Calculated properties

Formula; Case; Functional; Remark; Tilt angle of the tails relative to the surface normal [deg]
pristine (111) facet of Cu; ordered monolayer of the sulfonic acid C10H5F17O3S (R-SO3H → RSO3* + ½ H2, R = 1H,1H,2H,2H-perfluorodecyl), packing density 3.04 molecules/nm², 1 per supercell; rev-vdW-DF2; "this kind of calculation missed its lab check; such tilts were far too large"; 42
pristine (-111) facet of monoclinic-phase ZrO2; ordered monolayer of the carboxylic acid C19H38O2 (R-COOH → RCOO* + H*, R = octadecyl, H* on a surface anion), packing density 2.25 molecules/nm², 1 per supercell; rev-vdW-DF2; "this kind of calculation missed its lab check; such tilts were far too large"; 67
pristine (110) facet of W; ordered monolayer of the phosphonic acid C6H7O3P (R-PO(OH)2 → RPO3* + H2, R = phenyl), packing density 3.54 molecules/nm², 1 per supercell; rev-vdW-DF2; "this kind of calculation missed its lab check; such tilts were far too large"; 1
bare α-Al2O3(0001) slab; ordered monolayer of the amine C10H6F17N (R-NH2 → RNH2*, R = 1H,1H,2H,2H-perfluorodecyl), packing density 2.56 molecules/nm², 1 per supercell; rev-vdW-DF2; "this kind of calculation missed its lab check; such tilts were far too large"; 52